At the transition-state theory on rev-vdW-DF2//r2SCAN+rVV10 level, the reaction Hf(NEtMe)4 → Hf(NEtMe)3* + NEtMe* (Hf(NEtMe)4 = tetrakis(ethylmethylamido)hafnium) at a full inhibitor layer of butanal (bound by butanal → C4H7O* + ½ H2; 4.0 per nm²), less one molecule per cell, on clean tungsten (110) surface (in-plane cell area 1.48 nm², pressure of the gas 10 Pa) (remark: not checked against measurements; from a constrained structure, not a true saddle; with estimated vibrations) shows a log10 of the rate constant from the adsorbed state in s⁻¹ at 250 °C of -25.2.
According to transition-state theory on HSE06-D3(BJ)//r2SCAN+rVV10, the reaction [C2H3O2]* + Ru(EtCp)(NC4H4) → EtCp* + [C2H3O2]Ru(NC4H4) (Ru(EtCp)(NC4H4) = (ethylcyclopentadienyl)(pyrrolyl)ruthenium) at a full inhibitor layer of acetic acid (bound by AcOH + OH* → C2H3O2* + H2O; 3.4 per nm²) on amorphous SiO2 with 4.1 OH per 100 Å² of surface (in-plane cell area 1.45 nm², pressure of the gas 10 Pa) (remark: not checked against measurements; a higher saddle may lie on the way; from a constrained structure, not a true saddle; one patch of a glass that a learned potential made; the slab has a lower form; with estimated vibrations) has a log10 of the rate constant from the adsorbed state in s⁻¹ at 250 °C of -15.8.
According to transition-state theory on optB88-vdW//r2SCAN+rVV10, the reaction Hf(NMe2)4 → Hf(NMe2)3* + NMe2* (Hf(NMe2)4 = tetrakis(dimethylamido)hafnium) at a full inhibitor layer of bis(dimethylamino)dimethylsilane (bound by SiMe2(NMe2)2 → SiC6H17N2* + ½ H2; 1.9 per nm²) on clean ruthenium (0001) surface (in-plane cell area 1.57 nm², pressure of the gas 10 Pa) (remark: not checked against measurements; from a constrained structure, not a true saddle; the inhibitors move aside, over an unknown barrier; with estimated vibrations) has a log10 of the rate constant from the adsorbed state in s⁻¹ at 250 °C of -15.2.
According to transition-state theory on optB88-vdW//r2SCAN+rVV10, the reaction MoO2Cl2 → MoOCl2* + O* at a full inhibitor layer of butanal (bound by butanal → C4H7O* + ½ H2; 5.9 per nm²) on clean molybdenum (110) surface (in-plane cell area 1.54 nm², pressure of the gas 10 Pa) (remark: not checked against measurements; from a constrained structure, not a true saddle; the adsorbed precursor is ionized, so this holds only at about one per cell; the rate leaves out the wait in a deeper state, so may be far too fast; the top may be a constrained point on the way into the layer; with estimated vibrations) has a log10 of the rate constant from the adsorbed state in s⁻¹ at 400 °C of 1.7.